Calculated properties

crystal, space group, system, theory, remark, result
amorphous In-Ga-Zn oxide (In:Ga:Zn = 10:1:1), -, "In atom (with a share of the trapped electrons; neighbours O at 2.17, 2.30, 2.33 and 2.58 Å; nearest metal In at 3.02 Å; 1.56 Å from the defect) at an O vacancy holding one H (charge -1; as H on metal; the missing O was bonded to 2 In and 1 Ga; nearest metals In at 1.6 Å, In at 2.1 Å, Ga at 2.4 Å, Zn at 3.6 Å and In at 3.9 Å)", DFT (r2SCAN), "such values missed their lab check, which had only other elements; a learned potential made the glass; it may ionize in a larger cell; metals trap two of the electrons, and in HSE06 such forms are almost never as stable as charge +1; the sign means little, as η is near 1", quadrupole coupling C_Q of ¹¹⁵In 214 MHz; field-gradient asymmetry η 0.99
ordered ZnSe₀.₂₅S₀.₇₅, "P-43m, no. 215", "Liᵢ center, atomically ordered alloy", hybrid DFT (HSE06), -, "distance from the Li atom to its nearest neighbour, S (charge +1) 2.34 Å"
an As dangling bond (backed by two Ga and one In) with added OH near the interface of Al2O3 on In0.5Ga0.5As(110), -, "1.0 Å into the In0.5Ga0.5As from interface 2, the lower (110) face of In0.5Ga0.5As against Al2O3", hybrid DFT (HSE06), "one site in one model; the site was built around H, so may be tight; a lower structure may be missing; the passivant also bonds to other atoms; not checked against measurements", binding energy (positive if bound) relative to a free OH radical (charge 0 before and after) 2.48 eV; binding energy (positive if bound) relative to a free OH radical (charge -1 before and after) 1.03 eV; binding energy (positive if bound) relative to a free OH radical (Fermi level at the VBM of In0.5Ga0.5As) 2.36 eV; binding energy (positive if bound) relative to a free OH radical (Fermi level at mid-gap of In0.5Ga0.5As) 2.10 eV; binding energy (positive if bound) relative to a free OH radical (Fermi level at the CBM of In0.5Ga0.5As) 1.84 eV
GaAlAs₂ (space group P-4m2) in which Zn replaces 6.25% of the Al atoms (6.8×10²⁰ cm⁻³), -, "periodically doped ordered alloy, neutral impurities, r2SCAN cell parameters from before doping", DFT (r2SCAN), not checked against measurements, mean linear lattice strain if the cell were freed -0.025 %; lattice strain along c if the cell were freed 0.024 %; lattice strain perpendicular to c if the cell were freed -0.049 %; linear lattice strain per dopant density -0.36 Å³; computed change in the band gap from the dopants' lattice strain alone 0.001 eV
adsorbate-free Rh(111) surface, -, "ordered monolayer of the carboxylic acid C13H10O2 (R-COOH → RCOO* + ½ H2, R = biphenyl-4-yl), 3.22 × 10¹⁴ molecules/cm², 1 per cell", optB88-vdW on rev-vdW-DF2 geometries, not checked against measurements, "reaction energy per molecule (from the uncoated surface and the gas, negative if favourable) -1.68 eV"
amorphous In-Ga-O with In:Ga = 3:1, -, "Ga atom (bonded to 4 O at 1.81 to 1.86 Å) (the 3rd highest in coupling of 3 such), undefected host, quenched structure no. 7", HSE06 on r²SCAN geometries, such values missed their lab check; a learned potential made the glass, quadrupole coupling C_Q of ⁷¹Ga -12.3 MHz
corundum (alumina), -, "Ca_{Al}–C_{Al} pair, charge -3, spin 1/2, about C1 symmetry, nucleus: O with 1 C at 1.41 Å, 2 Al at 1.85 to 1.92 Å and 1 Ca at 2.12 Å, 1.41 Å from the atom with the most spin", DD-PBE0 on HSE06 geometries, -, isotropic ¹⁷O hyperfine coupling a -17.0 MHz; axial ¹⁷O hyperfine coupling b (A∥ = a + 2b) -11.2 MHz; quadrupole coupling eQVzz/h of ¹⁷O -7.82 MHz; net spin on the atom (in its Voronoi cell) 0.060 electrons
"Ir(111), with a quarter layer of O in fcc hollows (2×2)", -, "band of the umbrella of CH3 bonded to Pt (the lower in wavenumber of 2 such; 2 modes per cell) at the reacting site after the step Pt(MeCp)Me3 → C9H15Pt* + H* (Pt(MeCp)Me3 dissociates at a C-H bond of the ring's methyl), 1.0 nm² supercell", rev-vdW-DF2, not checked against measurements; the product may have lower forms, "infrared intensity (per cell, field normal to the surface) 2.3 km/mol"
adsorbate-free Ag(111) surface, -, "ordered monolayer of the sulfonic acid C12H26O3S (R-SO3H → RSO3* + ½ H2, R = dodecyl), 3.97 × 10¹⁴ molecules/cm², 2 per cell", rev-vdW-DF2, this kind of calculation missed its lab check; such tilts were far too large, mean tilt of the tails from the surface normal 45 degrees
reactant complex of the gas-phase abstraction Ru(chd)(CO)3 + Br → Ru(cyclo[CH2CHCHCHCHCH])(CO)3 + HBr, -, "doublet; chd: 1,3-cyclohexadiene", ωB97X-V, -, Ru-Br distance (additional bond between the two reactants) 2.53 Å; Ru-Br Mayer bond order (additional bond between the two reactants) 0.82; total Hirshfeld charge on the first reactant's atoms 0.32 e; net spin population on the first reactant's atoms 0.95
splitting of chemisorbed CH₃CH₂C into adsorbed CH₃CHC and a hydrogen adatom on Al-terminated Ni₂Al₃(10-11), -, -, harmonic transition-state theory on r²SCAN+rVV10//rev-vdW-DF2, the same calculation in rev-vdW-DF2 missed its lab check on barriers, "log10 of the forward rate constant in s⁻¹ (200 °C) 1.8; log10 of the forward rate constant in s⁻¹ (300 °C) 3.8; log10 of the forward rate constant in s⁻¹ (400 °C) 5.2; log10 of the backward rate constant in s⁻¹ (300 °C, per site at unit coverages) 5.9"
"Ge(110), with one H on each top Ge atom", -, "etch step (*Ge)(*GeH)2Ge(OH) + HF(g) → (*GeH)2GeF(OH) + *GeH (HF breaking the Ge-Ge back bond), 1.36 nm² cell", r²SCAN+rVV10, -, zero-point correction to the activation barrier (from the adsorbed state) -0.07 eV; zero-point correction to the transition-state energy (relative to the separated reactants) 0.01 eV; zero-point correction to the adsorption energy before reaction 0.08 eV; zero-point correction to the reaction energy (from the separated reactants to the product) 0.00 eV
IGZO, "P2/m, no. 10", "N_{O}–Li_{Zn} pair, with an ordered cation distribution, O site with local environment 2 Ga + 2 Zn, mean neighbour distance 2.03 Å, net spin moment 2 μB when the charge is +2 and 1 μB when it is +1, in a metastable geometry when it is +1", HISS + one-dimensional multiphonon theory with HSE06 coupling, "one charge is never the lowest (negative U); one vibration describes it poorly; near or past the s-wave limit, so it only shows fast capture; depends on where the coupling is taken; such values missed their lab check badly, and real capture can be far faster", direct multiphonon capture cross-section at 300 K (electron capture at charge +2) 2.4e-13 cm²
rutile titanium dioxide, -, "Pd_{Ti} center, charge +1, spin 1/2, about C1 symmetry, nucleus: Ti with 6 O at 1.82 to 2.19 Å, 2.19 Å from the atom with the most spin", PBEsol on HSE06 geometries, "not checked against measurements; a lower, rearranged state exists", quadrupole coupling eQVzz/h of ⁴⁷Ti -13.4 MHz
Re_Ti in a-TiB₂, -, mean of the per-site values, DFT (r2SCAN), not checked against measurements; a learned potential made the glass; sites were chosen for an easy hop of the host's atom, barrier to hop into a neighbouring Ti vacancy 2.34 eV
aluminum nitride, -, "Li_{Al}–Hf_{Al} pair, charge +1, spin 1, about Cs symmetry, nucleus: N with 4 Al at 1.87 to 1.90 Å, 2.91 Å from the atom with the most spin, mean of 2 alike", PBEsol on HSE06 geometries, -, isotropic ¹⁴N hyperfine coupling a 1.00 MHz; axial ¹⁴N hyperfine coupling b (A∥ = a + 2b) 1.67 MHz; quadrupole coupling eQVzz/h of ¹⁴N 0.26 MHz; net spin on the atom (in its Voronoi cell) 0.063 electrons
"Al(N(CH₃)₂)(C₂H₅)₂* -> Al(C₂H₅)₂* + N(CH₃)₂* on D023-ZrAl₃(110), Al terminated", -, -, harmonic transition-state theory on optB88-vdW//rev-vdW-DF2, "the same calculation in rev-vdW-DF2 missed its lab check on barriers; a stray imaginary mode, so a lower structure may lie near; a reactant or product has no intact minimum; further bonds break past the saddle", log10 of the forward rate constant in s⁻¹ (200 °C) 7.6; log10 of the forward rate constant in s⁻¹ (300 °C) 8.7; log10 of the forward rate constant in s⁻¹ (400 °C) 9.5; log10 of the reaction probability per collision from the gas (300 °C) 0.0
amorphous In-Zn-O with In:Zn = 1:5, -, "O atom (bonded to 4 Zn at 1.94 to 2.03 Å) (the higher in coupling of 2 such), undefected host, quenched structure no. 5", DFT (r2SCAN), such values missed their lab check; a learned potential made the glass, quadrupole coupling C_Q of ¹⁷O -0.97 MHz; field-gradient asymmetry η 0.55
dissociation of adsorbed Hf(NH)F₂ into adsorbed Hf(NH)F and F on the Hf/N-terminated HfN(100) surface, -, -, r²SCAN+rVV10//rev-vdW-DF2, this method puts whole depositions too far uphill, reaction energy (each species adsorbed separately) -0.04 eV
"interstitial Hf solute atom in hydrogen-containing amorphous silicon nitride (SiN:H, 20% H)", -, mean over the most stable site of each cell, HSE06 on r²SCAN geometries, not checked against measurements; the glass is a bond-switching model, transition level above valence band (+4/+2) 1.03 eV; transition level above valence band (+2/0) 1.99 eV
C2 adsorbed on Al/Co-terminated CoAl(110) precovered with 6.6 AlCl per nm², -, 0.91 nm² cell, r²SCAN+rVV10//rev-vdW-DF2, the same calculation in rev-vdW-DF2 missed its lab check on clean surfaces; the program warned about an electronic state; the slab's lower magnetic state isn't used, change in adsorption energy from the clean surface (positive if weaker) 0.08 eV
β-Si3N4(0001) with 6.0 NH2 and 6.0 NH per nm², -, "O atom (in C5CrO5; bonded to C; 5.1 Å above the adsorbate-free surface's top heavy atom) of the adsorbed product of the step Cr(CO)6 → Cr(CO)5* + CO, coverage 0.67 per nm²", HSE06 ΔSCF on r²SCAN+rVV10 geometries, not checked against measurements; the product may have lower forms, core-level O 1s binding-energy shift (relative to O bonded to C in gaseous Cr(CO)6) -3.09 eV
amorphous Ga-Zn-O with Ga:Zn = 1:1, -, "Ga atom (neighbours O at 1.81, 1.88, 1.92, 2.04 and 2.08 Å; nearest metal Ga at 2.88 Å; 4.88 Å from the defect) at an O vacancy (charge +1; the missing O was bonded to 2 Ga and 1 Zn; nearest metals Ga at 1.6 Å, Ga at 2.0 Å, Zn at 2.4 Å, Zn at 3.1 Å and Zn at 3.2 Å)", DFT (r2SCAN), not checked against measurements; a learned potential made the glass; this method's Ga and In couplings were 30 to 70% too small in two measured radicals; the isotropic part lacks core polarization; this form is never the stable one in HSE06, isotropic ⁶⁹Ga hyperfine coupling 36.3 MHz; principal ⁶⁹Ga hyperfine value (smallest in size) 33.0 MHz; principal ⁶⁹Ga hyperfine value (middle in size) 33.6 MHz; principal ⁶⁹Ga hyperfine value (largest in size) 42.1 MHz
"Si(110), with one H on each top Si atom", -, "one impact of a neutral 25 eV Ar atom, incident along the normal, on a line that passes 1.30 Å from H 1.2 Å above the top and 1.31 Å from Si at the top, slab at 0 K, depths below the host's highest atom, negative above it", r²SCAN molecular dynamics, "one trajectory, not a mean", gain in potential energy (at 42.4 fs) 8.51 eV; gain in potential energy (at 50.9 fs) 10.02 eV; gain in potential energy (at 61.2 fs) 15.15 eV; gain in potential energy (at 102.8 fs) 18.16 eV; gain in potential energy (at 207.5 fs) 16.93 eV; gain in potential energy (at 304.3 fs) 12.85 eV